We ran optB88-vdW//rev-vdW-DF2 on CHCHCH(ads) → C2H2(ads) + CH(ads) on mixed-terminated (N/Ti) TiN(100) (remark: the same calculation in rev-vdW-DF2 missed its lab check) and found that its activation barrier relative to the adsorbed reactant is 1.96 eV. When a Br dopant on an O site (BrO) in cubic diindium trioxide (charge +3, atom: In with 4 O at 2.04 to 2.11 Å and 1 Br at 2.57 Å, 2.6 Å from the defect) is calculated with r2SCAN ΔSCF (remark: such values missed their lab check, which had only other elements), the In 3d BE shift referenced to the same crystallographic site in the pristine host is 1.65 eV, the In 3d BE shift referenced to the mean over In sites in the pristine host is 1.66 eV, the initial-state contribution to the In 3d core-level shift relative to the same site in the perfect crystal is 1.83 eV and the ΔEB(In 3d) due to final-state effects (vs. the same site in the pristine host) is -0.18 eV. When the reaction SiH3(nBu) → SiH2(nBu)* + H* (SiH3(nBu) = butylsilane) on bare Cu(111) surface (0.88 nm² cell) is calculated with optB88-vdW//r2SCAN+rVV10 (remark: not checked against measurements), the ΔEr for forming the adsorbed products from the non-interacting reactants, with the surface annealed is -0.90 eV. We ran transition-state theory on ωB97M-V//r2SCAN+rVV10 on the reaction OH* + BuSH → SBu* + H2O (BuSH = butanethiol) on amorphous HfO2 with 6.7 OH per nm² (1.19 nm² cell, gas at 10 Pa) (remark: r2SCAN+rVV10 missed its lab check on sticking probabilities; a lower path may exist; one patch of a glass that a learned potential made; with estimated vibrations) and found that its log10 k_fwd (k_fwd in s⁻¹, adsorbed reactant) at 250 °C is 7.1. We ran ωB97M-V//ωB97X-D3(BJ) on the reaction AlF2Br⁺(g) → AlFBr⁺(g) + F(g) (remark: not checked against measurements) and found that its D(0 K) is 3.33 eV. When a free-standing (101)-cut membrane of rutile-structured TiO2 (P42/mnm) comprising 10 cationic layers (bare) is calculated with r2SCAN+rVV10 (remark: not checked against measurements), the average metal–oxygen bond distance for surface O bonded to 2 cations is 1.84 Å, the mean Bader charge qB of μ_2-O at the surface is -1.10 e, the average metal–oxygen bond distance for surface O bonded to 3 cations is 2.01 Å and the mean Bader charge qB of μ_3-O at the surface is -1.22 e. When the reaction N-H* + HfCp(NMe2)3 → N-Hf(C5H5)(NMe2)2* + HNMe2 (HfCp(NMe2)3 = (cyclopentadienyl)tris(dimethylamido)hafnium) at a full inhibitor layer of butyltrihydroxysilane (bound by Si(nBu)(OH)3 + NH2* → SiC4H11O3* + NH3; 3.4 per nm²), less one molecule per cell, on amorphous Si3N4 with 4.3 NH2 and 4.3 NH per nm² (1.16 nm² cell) is calculated with optB88-vdW//r2SCAN+rVV10 (remark: not checked against measurements; an unconfirmed saddle; its edge-sharing tetrahedra may be unusually reactive; one patch of a glass that a learned potential made; the reference layer relaxed to a lower form; the slab has a lower form), the apparent activation energy relative to the separated reactants is 0.93 eV, the activation energy Ea referenced to the adsorbed state is 2.48 eV and the ΔETS, inhibited minus uninhibited surface, each at its best site is 1.54 eV. When the removal of one surface atom as SiF(g) on F adsorbed on clean Si(100)-p(2×2) with tilted dimers, 1.7 atoms/nm² (1.18 nm² cell) is calculated with r2SCAN+rVV10 (remark: not checked against measurements; an upper bound), the lowest-energy removal cost among the sites examined, any ligands taken off the surface is 5.83 eV. We ran HSE06 on r2SCAN geometries on an O atom (bonded to 2 In and 1 Ga; 2.80 Å from the defect) at interstitial H (charge +1; as a hydroxyl; nearest metals Zn at 2.4 Å, Zn at 2.5 Å, Zn at 2.6 Å, In at 2.8 Å and In at 3.6 Å) in amorphous In-Ga-Zn oxide (In:Ga:Zn = 4:2:3) (remark: such values missed their lab check; a learned potential made the glass; includes a lasting rearrangement of the glass) and found that its electric quadrupole coupling constant C_Q of the O-17 nucleus is 5.80 MHz. We ran r2SCAN ΔSCF on r2SCAN+rVV10 geometries on a surface Mo atom (bonded to O and 10 Mo, and to O of the adsorbate; 1.1 Å below the adsorbate-free surface's top heavy atom) beside intact adsorbed CF3COOH on Mo(110) with half a monolayer of O adsorbed at three-fold hollows in a (2×1) pattern (coverage 0.89 per nm²) (remark: its lab check passed, but had no case like this; at best metastable, as a reacted form is lower) and found that its Mo 3d5/2 XPS peak position on a Fermi-referenced binding-energy scale calibrated with one measured line is 228.23 eV, its Mo 3d5/2 core-level shift with respect to the substrate line is 0.34 eV, its initial-state contribution to the Mo 3d5/2 core-level shift relative to the substrate peak is 0.48 eV and its Mo 3d5/2 final-state shift vs. the substrate line is -0.14 eV. When layered hexagonal (held flat) ZnO with Mg on 50% of the cation sites, with the dopants filling adjacent basal planes in turn (stress-free, Zn24Mg24O48 cell) is calculated with HSE06 on r2SCAN+rVV10 geometries (remark: not checked against measurements), the E − Ewz is 27.1 meV per formula unit. We ran HSE06 on r2SCAN+rVV10 geometries on polar orthorhombic (Pca21) ZrO2 with Gd on 6.25% of the cation sites and compensating vacancies on 1.56% of the O sites ((111) film at +2% biaxial strain, one quasi-random Zr30Gd2O63 cell, lowest unconstrained path found for polarization reversal in 32 formula units) (remark: 4f levels left out) and found that its calculated VBM–CBM gap (at the transition state) is 5.33 eV. We ran r2SCAN+rVV10//rev-vdW-DF2 on the elementary step CH2CC* + * → CH2C* + C* on Ru(0001) (remark: the same calculation in rev-vdW-DF2 missed its lab check) and found that its activation barrier relative to the adsorbed reactant is 1.01 eV. When the reaction O-H* + ZnCl2 → O-ZnCl* + HCl (first ligand exchange) on β-Ga2O3(010), hydroxylated, terminal OH 5.8 nm⁻², bridging OH 5.8 nm⁻² (1.37 nm² cell) is calculated with RPBE//r2SCAN+rVV10 (remark: r2SCAN+rVV10 missed its lab check on barriers; a higher saddle may lie on the way; a lower path may exist; the saddle covers only a later part of the step), the reaction barrier referenced to the starting point of the path is 1.03 eV, the TS energy vs. separated reactants is 1.00 eV and the barrier for the back reaction of the adsorbed products is 1.15 eV. We ran RPBE on the asymmetric 43.2° grain boundary (5 -8 4)/(-10 -2 1) (Σ35) in fcc Al (remark: not checked against measurements; a lower structure may exist; sensitive to the k-points) and found that its GB energy is 0.57 J/m^2. We ran B3LYP-D4/C-PCM on the first intermediate in the aqueous cleavage of the In-As bond of In(OH)2(H2O)-AsH2 (a cluster model of InAs) by H2SO4 (3 further explicit waters, etchant at 1 mol/L, its parts already together, a path on which the metal first binds the new group; at this point: with the bond whole and a new group other than water on the metal) and found that its In(central)–As(leaving) bond length is 2.579 Å.